Simulation summary

PBE0 gives CKNO (Ima2, #46) a cell volume per atom of 17 Å³ per atom.
r²SCAN+rVV10 predicts that AuNb2Se6 (C2/m) has an E_exf of 22.8 meV/Å^2 and an exfoliation energy excluding the vdW contribution of 5.34 meV/Å^2.
r²SCAN+rVV10 gives In2SnBr6 (R3) a mass density of 4.71 g/cm^3, an energy relative to competing phases of 30 meV per atom and an atomisation energy per atom of 2.83 eV atom⁻¹.
r²SCAN gives CuInPd2 (I4/mmm, #139) an incompressibility of 154 GPa.